DFT results

| formula | theory | remark | sum of migration energy along [11̄0] and any defect formation energy [eV] | sum of migration energy along [332̄] and any defect formation energy [eV] | activation energy difference relative to bulk diffusion, along the easiest direction [eV] | E_a,gb(min) − E_a,bulk + ΔE_seg [eV] |
|---|---|---|---|---|---|---|
| grain-boundary diffusion of C along the Σ11 (113)[11̄0] symmetric tilt boundary of fcc Rh | GGA-PBEsol | the same calculation in r2SCAN missed its lab check | 1.47 | 1.60 | -0.35 | -0.76 |